Simulation summary

Q: What does anisotropic Eliashberg theory in r²SCAN give for ZrTaTc$_{2}$ [Fm-3m, no. 225]?
A: The anisotropic Eliashberg T$_{c}$ (r2SCAN) is 1.2 K.

Task: estimate the DFT-r2SCAN result for Cu$_{2}$Al$_{3}$ [P-3m1, no. 164].
Answer: theoretical electronic band gap 0.00 eV